DFT results

Task: estimate the r²SCAN result for Co2Pt2NiAl [P4mm].
Answer: density of states within about 0.2 eV of the Fermi level 0.675 states/eV per atom, spin polarisation near the Fermi level -31.58 % and largest spin moment on one atom 2.184 μB

Q: What does r²SCAN give for ordered Mo0.4W0.6C [No. 38]?
A: The density of states within about 0.2 eV of the Fermi level is 0.164 states/eV per atom.

Task: estimate the r²SCAN result for Zn5Cu3 [No. 65].
Answer: density of states within about 0.2 eV of the Fermi level 0.227 states/eV per atom

Task: estimate the DFT-LDA result for Ga2InSbN4 [No. 160].
Answer: density of states within about 0.2 eV of the Fermi level 0.474 states/eV per atom